According to DD-PBE0 on HSE06 geometries, a defect pair of W at the Hf position and Sr at the Hf position (W_Hf–Sr_Hf) in monoclinic hafnium(IV) oxide in P21/c (charge -1, spin 1/2, about C1 symmetry, nucleus: Sr with 7 O at 2.28 to 2.46 Å, part of the defect, 3.32 Å from the atom with the most spin) has a C_Q(⁸⁷Sr) of 45.0 MHz and a net unpaired spin inside the atomic Voronoi polyhedron of 0.000 electrons. At the PBEsol on HSE06 geometries level, a defect pair of W at the Hf position and Sr at the Hf position (W_Hf–Sr_Hf) in hafnium zirconate in Pc (polar orthorhombic phase, Hf and Zr in alternate (001) planes, charge -2, spin 1, about C1 symmetry, nucleus: Sr with 8 O at 2.26 to 3.02 Å, part of the defect, 3.71 Å from the atom with the most spin) shows a C_Q(⁸⁷Sr) of 43.7 MHz and a net unpaired spin inside the atomic Voronoi polyhedron of 0.003 electrons. According to HSE, Ag on Ti's site in tetragonal SrTiO3 in I4/mcm (charge 0, spin 1/2, about C1 symmetry, nucleus: Sr with 12 O at 2.57 to 2.95 Å, 3.39 Å from the atom with the most spin, mean of 2 alike) (remark: this charge is never the stable one; some of the distortion may be the host's own) has a C_Q(⁸⁷Sr) of 10.9 MHz, a quadrupole asymmetry parameter of 0.89, a net unpaired spin inside the atomic Voronoi polyhedron of -0.002 electrons, a N_s↑ − N_s↓ in the atom's PAW sphere of -0.001 electrons and an integrated d spin density inside the atomic PAW sphere of -0.001 electrons. According to r2SCAN on HSE06 geometries, Sr on Zr's site next to a vacancy of O in monoclinic ZrO2 in P21/c (charge +1, spin 1/2, on the O site with 3 Zr at a mean 2.09 Å, about C1 symmetry, nucleus: Sr with 7 O at 2.29 to 3.01 Å, part of the defect, 4.24 Å from the atom with the most spin) (remark: this charge is never the stable one) has a C_Q(⁸⁷Sr) of 118 MHz and a net unpaired spin inside the atomic Voronoi polyhedron of 0.005 electrons.